First-principles data

Calculations on A15 SnV$_3$ with r2SCAN meta-GGA yield a N(E) within ~0.4 eV of E$_F$ of 1.261 states/eV per atom.
With r2SCAN meta-GGA, we obtain for a neutral In vacancy in NbPt6In (space group P4/mmm) (32-atom cell) a N(E) within ~0.4 eV of E$_F$ of 0.472 states/eV per atom.
With GGA-PBEsol, we obtain for Sn$_2$W$_2$S$_7$Se (space group Cm) a N(E) within ~0.4 eV of E$_F$ of 0.380 states/eV per atom.
Calculations on the point defect Mn$_\text{Cu}$ in Al$_3$CuCo$_2$ (space group P4/mmm) (substitution level 1/4) with BLYP yield a N(E) within ~0.4 eV of E$_F$ of 0.474 states/eV per atom.
Calculations on the point defect Ti$_\text{V}$ (next to 6 Al and 6 V) in Al$_4$V$_5$ (space group I4/mmm) (substitution level 1/15) with HSE06 hybrid DFT yield a N(E) within ~0.4 eV of E$_F$ of 0.414 states/eV per atom.
With OFR2, we obtain for rock-salt ZrC (space group Fm-3m) a N(E) within ~0.4 eV of E$_F$ of 0.151 states/eV per atom.
With GGA-PBEsol, we obtain for InPd$_2$Sb (space group P2$_1$/c) a N(E) within ~0.4 eV of E$_F$ of 0.292 states/eV per atom.
Calculations on Hf substituting for Y (13-fold site) in Y6Co2Zn (space group Immm) (1 in 24) with GGA-PBEsol yield a N(E) within ~0.4 eV of E$_F$ of 0.983 states/eV per atom.
With HSE06 hybrid DFT, we obtain for the point defect V$_\text{N}^{0}$ (site 1 of 4) in AlIn$_5$N$_4$As$_2$ (space group P3m1) (36 atoms/cell) a N(E) within ~0.4 eV of E$_F$ of 0.157 states/eV per atom.
Calculations on a neutral Sc-on-Bi antisite in Sc5Si2Bi (space group Fmmm) (32-atom cell) with r2SCAN+D3(BJ) yield a N(E) within ~0.4 eV of E$_F$ of 1.070 states/eV per atom.
Calculations on the point defect Ga$_\text{Zn}$ in AlZnMg$_6$ (space group C2/m) (substitution level 1/4) with optB88-vdW yield a N(E) within ~0.4 eV of E$_F$ of 0.372 states/eV per atom.
Calculations on the point defect V$_\text{Ga}^{0}$ in GaPdRhTi (space group I$\bar{4}$m2) (32 atoms/cell) with HSE06 hybrid DFT (remark: doubtful: the average over energy may be far from the value at the Fermi level itself, and can even change the other way) yield a N(E) within ~0.4 eV of E$_F$ of 0.318 states/eV per atom.
Calculations on the point defect Zr$_\text{Pt}^{0}$ (next to 4 Mg and 4 Zr) in Pt$_3$ZrMg$_2$ (space group P$\bar{3}$m1) (36 atoms/cell) with HSE06 hybrid DFT yield a N(E) within ~0.4 eV of E$_F$ of 0.481 states/eV per atom.
With OFR2, we obtain for In$_4$Cu$_2$AuNi$_5$ (space group P3m1) a N(E) within ~0.4 eV of E$_F$ of 0.525 states/eV per atom.
With GGA-PBEsol, we obtain for the point defect V$_\text{Mg}^{0}$ (site 2 of 3) in PdMg$_5$ (space group P4/mmm) (24 atoms/cell) a N(E) within ~0.4 eV of E$_F$ of 0.379 states/eV per atom.
Calculations on the point defect Ge$_\text{O}$ (site 2 of 2) in Cu$_4$O$_3$ (space group I4$_1$/amd) (with 16.7% germanium) with r2SCAN+D3(BJ) yield a N(E) within ~0.4 eV of E$_F$ of 0.278 states/eV per atom, a degree of spin polarisation around E$_F$ of -29.05 %, a total spin magnetic moment of the cell of 1.459 μB and a max. atomic spin moment m$_s$ of 0.505 μB.
Calculations on the point defect V$_\text{Ga}^{0}$ (site 1 of 3) in Ga$_3$Ba$_4$Ge (space group Pmm2) (32 atoms/cell) with r2SCAN+D3(BJ) yield a N(E) within ~0.4 eV of E$_F$ of 0.779 states/eV per atom.
Calculations on NiTaP (space group Pnma) with TM yield a N(E) within ~0.4 eV of E$_F$ of 0.338 states/eV per atom.
With HSE06 hybrid DFT, we obtain for the point defect Ag$_\text{Al}^{0}$ (site 4 of 4) in Al$_4$CuAg (space group P3m1) (24 atoms/cell) a N(E) within ~0.4 eV of E$_F$ of 0.277 states/eV per atom.
With r2SCAN meta-GGA, we obtain for the point defect Nb$_\text{Ta}$ (site 5 of 5) in Ta$_5$C$_2$N$_3$ (space group Cm) (substitution level 1/15) a N(E) within ~0.4 eV of E$_F$ of 0.450 states/eV per atom.
Calculations on AlZr$_6$Te$_2$ (space group P31m) with GGA-PBEsol yield a N(E) within ~0.4 eV of E$_F$ of 0.760 states/eV per atom.
Calculations on Ru substituting for Ir in IrNi2Ge (space group P4/mmm) (1 in 8) with GGA-PBEsol yield a N(E) within ~0.4 eV of E$_F$ of 0.924 states/eV per atom.
With DFT-LDA, we obtain for In$_6$YLa (space group P4/mmm) a N(E) within ~0.4 eV of E$_F$ of 0.478 states/eV per atom.
With r2SCAN meta-GGA, we obtain for the point defect Al$_\text{In}$ in In$_2$PtY$_6$ (space group P$\bar{6}$2m) (substitution level 1/6) a N(E) within ~0.4 eV of E$_F$ of 1.236 states/eV per atom.
Calculations on the point defect V$_\text{La}^{0}$ (next to 10 La and 2 Mg) in La$_7$Mg (space group Fm$\bar{3}$m) (32 atoms/cell) with HSE06 hybrid DFT yield a N(E) within ~0.4 eV of E$_F$ of 1.087 states/eV per atom.
With WC, we obtain for the point defect C$_\text{O}$ in cadmium oxide (space group Fm$\bar{3}$m) (substitution level 1/16) (remark: doubtful: the average over energy may be far from the value at the Fermi level itself, and can even change the other way) a N(E) within ~0.4 eV of E$_F$ of 0.257 states/eV per atom.
With optB88-vdW, we obtain for the point defect Mg$_\text{In}$ in InAgAu (space group I4mm) (with 20% magnesium) a N(E) within ~0.4 eV of E$_F$ of 0.289 states/eV per atom.
Calculations on PtCo$_7$ (space group Fm$\bar{3}$m) with PBEsol+SOC yield a N(E) within ~0.4 eV of E$_F$ of 1.191 states/eV per atom, a max. atomic spin moment m$_s$ of 1.774 μB and a largest orbital moment magnitude on any atom of 0.081 μB.
Calculations on the point defect Mo$_\text{Ir}$ in Ir$_3$Nb (space group Pm$\bar{3}$m) (substitution level 1/24) with r2SCAN meta-GGA yield a N(E) within ~0.4 eV of E$_F$ of 0.439 states/eV per atom.
With r2SCAN meta-GGA, we obtain for TaTiSi (space group P31m) (remark: doubtful: the average over energy may be far from the value at the Fermi level itself, and can even change the other way) a N(E) within ~0.4 eV of E$_F$ of 0.758 states/eV per atom.
Calculations on PtMg$_{11}$Sr (space group P$\bar{1}$) with vdW-DF-cx yield a N(E) within ~0.4 eV of E$_F$ of 0.486 states/eV per atom.
With HSE06 hybrid DFT, we obtain for La8As4PSe3 (space group R-3m) a N(E) within ~0.4 eV of E$_F$ of 0.272 states/eV per atom.